Calculated properties

a mean-field microkinetic model on rev-vdW-DF2 (worse than guessing on published processes) predicts that Rh-on-Rh(111) thermal ALD (Rh(hfac)(CO)₂ → CH₃CH(CH₃)OH) (doses: 10 Pa for 2 s then 100 Pa for 10 s, with 5 s purges, hfac: hexafluoroacetylacetonate) (remark: this model missed its lab check; the model has no sink for the precursor's carbon, so any that stays limits growth; no growth of Rh; that may be false, as this functional puts deposition too far uphill) has a net Rh atom uptake per ALD cycle at 400 °C of 0.00 atoms/nm².